Task: estimate the rev-vdW-DF2 result for a parallel bilayer of boron phosphide on MoS2 midway between AbA Bc and AbA Ca stacking (stacking notation starts at the bottom, capitals mark anions, common in-plane lattice imposed on the layers) (remark: not checked against measurements).
Answer: electrostatic potential step Δφ across the slab (vacuum above minus below) 231.7 mV

Task: estimate the r2SCAN+rVV10 result for SiMe4 adsorbed on hydroxylated monoclinic ZrO2(-111), with 4.5 bridging OH per nm² (not dissociated, surface concentration 0.75E14 cm-2) (remark: not checked against measurements).
Answer: electronic adsorption energy ΔE_ads, exothermic negative -0.60 eV

Task: estimate the HSE06-D3(BJ)//r2SCAN+rVV10 result for the reaction Ga(CH3)3(g) → Ga(CH3)2* + CH3* (dissociative adsorption; Ga(CH3)2 goes to the P atom and CH3 to the Ga atom) at two bonded surface atoms (bare Ga and bare P) on pristine GaP(110) (1.25 nm² surface cell) (remark: not checked against measurements).
Answer: adsorption energy E_ads of the reactant (negative = exothermic) -1.26 eV and reaction energy ΔE (separated reactants → product) -1.68 eV

Task: estimate the TASK result for an O vacancy with added 2 F near the interface of amorphous HfO2 on amorphous In2O3 (0.6 Å into the amorphous In2O3 from interface 1) (remark: one site in one model; the glass itself may hold the carrier; the same calculation in HSE06 missed its lab check).
Answer: Et − Ev (+2/0), a-In2O3 0.10 eV